compound; space group; system; theory; remark; result
TiTa2Si2C5; P3m1, No. 156; (11-20) plane strained biaxially by -4.5%; PBEsol; without LO-TO splitting; highest zone-center phonon 812 cm-1
RbLi2BiBr3Cl3; P1; +1% biaxial strain in the (100) plane; LDA; -; "energy relative to the unstrained cell 0.555 meV/atom; mean in-plane stress, positive in tension 0.292 GPa"
2H-CrS2; P63/mmc; -; HSEsol; doubtful: a missing or small moment may come from starting with too little spin, or none; calculated band gap 0.91 eV
InAl2NAs2; I-4m2; +2% biaxial strain in the (001) plane; TPSSh; -; calculated band gap 0.48 eV